DFT results

| Crystal | Symmetry | Theory | Result |
|---|---|---|---|
| triclinic GeH3AsO6 | P1 | r²SCAN+rVV10 | net moment 0.0 μB per atom |
| Ni2NbO3F3 | Pmn21 | r²SCAN+U | energy of formation -2.5 eV per atom |
| tetragonal Ti2Ni3 | I4/mmm | r²SCAN | density 7.14 g/cm³; energy above competing phases 21 meV/atom; cohesive energy 5.07 eV/atom; states at Fermi level 0.58 per eV per atom |
| cubic LiMg2Si | Fm-3m | GGA-PBE | theoretical band gap 0.0 eV |